With r²SCAN+rVV10, we obtain for AgVCl4 in Imma, #74 an atomic volume of 25 A^3/atom.